Calculated properties

When hexagonal Fe3Pt3SbAs2 in P-62m, #189 is calculated with PBEsol (remark: doubtful: it includes the strain energy of another functional's geometry), the mixing energy relative to FePtAs and FePtSb in the P-62m structure is 16.47 meV/atom.